| formula | symmetry | system | functional | result |
|---|---|---|---|---|
| YCoO3 | Pnma | at 600 K | r2SCAN+U | lattice thermal conductivity (a) 5.2 W/(m K); lattice thermal conductivity (b) 5.0 W/(m K); lattice thermal conductivity (c) 5.1 W/(m K) |
| rhombohedral MnCaSr₃O₆ | R3̄c, No. 167 | - | r2SCAN+U | energy above hull 0.0 meV/atom; density 4.95 g/cm³ |
| orthorhombic HfSr₂S₄ | Pbam, No. 55 | valence-band holes | HSE06 + SOC | Seebeck coefficient at 300 K (doping 1e+18 per cm³) 458 μV/K; Seebeck coefficient at 300 K (doping 1e+19 per cm³) 266 μV/K; Seebeck coefficient at 300 K (doping 1e+20 per cm³) 113 μV/K; Seebeck coefficient at 300 K (doping 1e+21 per cm³) 40 μV/K |
| Ag2SnSe2S | Cmc21 | holes | HSE06 + SOC | Seebeck coefficient at 600 K (doping 1e+18 per cm³) 683 μV/K; Seebeck coefficient at 600 K (doping 1e+19 per cm³) 487 μV/K; Seebeck coefficient at 600 K (doping 1e+20 per cm³) 292 μV/K; Seebeck coefficient at 600 K (doping 1e+21 per cm³) 118 μV/K |